Sr3AgFe2O8 (Pmm2) by DFT (r2SCAN) => magnetic moment 0.00 μB/atom
beta-Dy2B4O9 by hybrid DFT (HSE06) (remark: 4f moments left out) => magnetic moment 0.00 μB/atom